DFT results

B3LYP-D4/C-PCM predicts that the third intermediate in the aqueous cleavage of the Si-O bond of SiF3-OSi(OH)3 (a cluster model of SiO2) by two HF (3 further explicit waters, etchant at 1 mol/L, its parts already together, associative path; at this point: adduct) has a Si-O bond distance (bond to the leaving group) of 1.952 Å.
r²SCAN+rVV10 predicts that tricarbonyl(trimethylenemethane)ruthenium adsorbed on a full inhibitor layer of 3-hexyne (bound by hexyne → C6H9* + H*; 2.6 per nm²), less one molecule per cell, on clean C54-TiSi2(001) (1.57 nm² cell) (remark: not checked against measurements; the slab has a lower form) has an adsorption energy for molecular (undissociated) adsorption, negative if favorable of -1.05 eV.
r²SCAN+rVV10 predicts that one Kr atom in normal-density amorphous SiO2 generated by bond switching (at one cell's bottleneck, in a ring of 7 Si and 7 O atoms, centred 2.22 Å from the nearest atom of the undisturbed glass, closest contact Kr to O 2.69 Å) (remark: the glass is a bond-switching model) has a diffusion jump length λ of 5.6 Å, a largest net host-atom displacement for the hop across the barrier of 0.2 Å, a single-hop migration barrier from the shallower site (coarser settings) of 1.98 eV and an activation energy for that single hop out of the deeper well (coarser computational settings) of 2.34 eV.
HISS gives amorphous indium gallium zinc oxide (In:Ga:Zn = 1:1:4 in atomic ratio) with interstitial oxygen (at a site where it rests at charge 0 as a peroxide ion, with O bonded to Zn at 2.09 Å, Zn at 2.48 Å, In at 2.58 Å, and O bonded to Zn at 2.07 Å, In at 2.20 Å, In at 2.23 Å, Fermi level at the conduction band minimum, against ½O2) (remark: a learned potential made the glass; not checked against measurements, and a related check on crystals missed; one site in one model) a formation energy of the defect in the 0 charge state of 1.19 eV and a formation energy of the defect in the -2 charge state of -1.64 eV.
harmonic transition-state theory on RPBE//rev-vdW-DF2 predicts that SiF2I2* → SiFI2* + F* on the Si-terminated tetragonal MoSi2(112) surface has a log10 of the reverse reaction rate per site in s⁻¹ at unit coverages and 300 °C of -6.5 and a log10 of the reactive sticking coefficient at 300 °C of -16.4.
r²SCAN-D4//ωB97X-D3(BJ) gives the gas-phase dissociation NbF4(NHMe) → NbF3(NHMe) + F (remark: not checked against measurements) a bond dissociation energy (BDE) at 0 K of 5.58 eV.
RPBE//r²SCAN+rVV10 gives the reaction YCl3(NH3)* + 3 H* (on O) → Y vacancy holding 3 H + YCl3(NH3)(g) at a top Y atom (originally bonded to 5 O) on bare bixbyite-type Y2O3(111) (1.94 nm² cell) (remark: not checked against measurements; a state may be metastable) an E_des of the etch product of 3.11 eV.
PBE0-D3(BJ) gives gaseous WCl5(NHMe) a μ of 4.42 D, a highest occupied molecular orbital (HOMO) energy of -8.18 eV, a computed HOMO-LUMO energy gap of 3.57 eV, a ZPVE of 160.3 kJ mol⁻¹, an entropy at 298 K and standard pressure of 486 J/(mol K) and an ω of the strongest IR band (harmonic) of 369 cm-1.
HSE06 on r²SCAN geometries gives slip by 1/3[1-100] on the (0001) plane in zinc(II) oxide (ZnO) (#186) (in the glide set, under 3% compressive strain along the plane's normal, counting the work against that constant stress) (remark: not checked against measurements) an unstable stacking-fault energy, relaxed only along the normal of 1196 mJ/m² and a generalised stacking fault energy at complete slip, with relaxation restricted to the normal direction of 106 mJ/m².
harmonic transition-state theory on RPBE//rev-vdW-DF2 gives CH3N(CH)CH3(ads) → CH3N(C)CH3(ads) + H(ads) on CoAl(110) with mixed Al/Co termination (remark: the saddle is mainly another motion than the bond's breaking) a lg(k_fwd/s⁻¹) at 200 °C of 11.6, a lg(k_fwd/s⁻¹) at 300 °C of 11.9, a lg(k_fwd/s⁻¹) at 400 °C of 12.1 and a log10 of the reverse reaction rate per site in s⁻¹ at unit coverages and 300 °C of -1.8.
transition-state theory on optB88-vdW//r²SCAN+rVV10 gives (1-ethyl-1,4-cyclohexadiene)(ethylbenzene)ruthenium adsorbed on amorphous Al2O3 surface with an OH density of 7.2 nm⁻² (1.11 nm² cell) (remark: not checked against measurements; one patch of a glass that a learned potential made; the slab has a lower form) an Arrhenius Ea for molecular desorption at 250 °C of 1.31 eV, a base-10 logarithm of the rate constant for desorption of the intact molecule in s⁻¹ at 150 °C of 3.0, a base-10 logarithm of the rate constant for desorption of the intact molecule in s⁻¹ at 250 °C of 6.0, a base-10 logarithm of the rate constant for desorption of the intact molecule in s⁻¹ at 350 °C of 8.0 and a base-10 logarithm of the rate constant for desorption of the intact molecule in s⁻¹ at 450 °C of 9.4.
r²SCAN with a full core hole predicts that an O atom (of a hydroxyl; neighbours Ga at 1.86 Å (which has 4 O), Ga at 1.96 Å (5 O); H at 0.994 Å; 0.99 Å from the defect) at interstitial H (charge +1; as a hydroxyl; nearest metals Ga at 2.4 Å, Ga at 2.5 Å, Ga at 2.6 Å, Ga at 2.7 Å and Ga at 3.2 Å) in a-Ga2O3 (1 eV broadening, energy scale calibrated to ZnO's measured peak) (remark: such values missed their lab check; a learned potential made the glass) has a rising-edge energy at 0.25 Mb in the O K-edge absorption spectrum of 534.26 eV, an O K-edge absorption centroid position in the 528–548 eV window of 539.72 eV, an energy of the 1st of 2 peaks in the oxygen K-edge X-ray absorption spectrum of 536.0 eV and an O K-edge XAS peak position (peak 2 of 2) of 539.0 eV.
PBE0-D3(BJ) on r²SCAN+rVV10 geometries gives the reaction C=C + H2O → C(OH)-CH of one molecule with one C=C bond in a-C:H network whose H atomic fraction is 36% (represented by C96H54) (at one 1.37 Å bond picked for a low product, with the attacked C bonded to 1 H and 2 C, and the double bond's other C to 3 C at angles of 108° and 127° to the bond) (remark: the glass is a bond-switching model) a computed gamma-point energy gap of the simulation cell before exposure to the molecule of 3.67 eV, a computed reactant-state energy gap of the cell at the Gamma point (molecule alongside) of 3.68 eV, a computed Eg(Γ) at the transition state of 2.40 eV and a computed band gap Eg of the simulation cell (Γ point, product) of 3.62 eV.
r²SCAN ΔSCF on r²SCAN+rVV10 geometries gives a C atom (in C4HF6; bonded to 3 F and C) of reacted hexafluorobutadiene (turned into C4HF6 (with H from the slab, on Ru)) on Ru(0001), with a full layer of H in fcc hollows (coverage 0.99 per nm²) (remark: its lab check passed, but had no case like this; other products may be lower) a C 1s core-level binding energy (CLBE, Fermi-level reference, aligned to one measured peak) of 291.23 eV.
HSE06 predicts that the point defect Sb_N in wurtzite gallium(III) nitride (net spin 2 μB at charge +2 and 1 μB at charge +1) (remark: the spin is unsure) has a transition level ε(2+/1+) measured from the VBM of 0.54 eV and a transition level ε(2+/1+) measured down from the CBM of 2.67 eV.
DD-r²SCAN predicts that Li on Zn's site next to N on O's site in InGaZnO4 (P2/m) (with its cations ordered, in its lowest form at each charge) (remark: the pair may not be bound; not checked against measurements) has an algebraically smallest eigenvalue of Pij, the elastic dipole tensor, in the -2 charge state with EF at the valence-band edge (positive if the crystal expands) of -7.4 eV, a middle eigenvalue of the elastic dipole tensor, charge state -2, EF at the valence band maximum (positive for lattice expansion) of 0.4 eV and a highest principal component of the elastic dipole tensor, P_max (charge state -2, Fermi level at the valence band maximum, positive for expansion of the host) of 4.3 eV.